MACE-MPA-0 (machine-learned potential) predicts that Sn5Ge2Pb3 in No. 160 has a B0 of 34 GPa.

r²SCAN predicts that La2NiVO6 (lanthanum nickel vanadium oxide) in No. 148 (at 3 gigapascals) has a volumetric change of -1.611 %.

SevenNet-0 (machine-learned potential) gives VGaF3 (vanadium gallium fluoride) in No. 221 (+2% equibiaxial strain in (001), other strain components zero) an E_strain of 5.979 meV atom⁻¹ and a half-trace of the in-plane stress tensor (compression negative) of 3.086 GPa.

PET-MAD-S 1.6+D3(BJ) (machine-learned potential) gives C10F4N4S4 in No. 14 a mean atomic volume of 14.4 A^3/atom.

GLLB-SC gives PbBeZn2Se4 (lead beryllium zinc selenide) in No. 156 a reciprocal of the direction-averaged inverse hole effective mass of 0.481 m0.

r²SCAN predicts that the Cr-Rh compound CrRh4 in No. 87 (-3% equibiaxial strain in (001), other strain components zero) has an avg. NN distance rNN of 2.584 Å, a shortest center-to-vertex distance in the Cr coordination polyhedron of 2.584 Å and a longest Cr–neighbour distance in the first coordination sphere of 2.653 Å.

r²SCAN predicts that Na2Ba2UO2S4 in P-1 (+4.5% biaxial strain in the (001) plane) has a static εr of 12.0.

PET-OMat-S (machine-learned potential) gives Mn2Fe3Rh2Ni3 in P4/mmm an isotropic shear modulus μ (Hill approximation) of 86.90 GPa, an aggregate Young's modulus Y (VRH) of 200.4 GPa, an elastic stiffness c11 of 223.4 GPa, an elastic stiffness c12 of -47.10 GPa, an elastic stiffness c13 of 90.29 GPa and an elastic stiffness c33 of 225.0 GPa.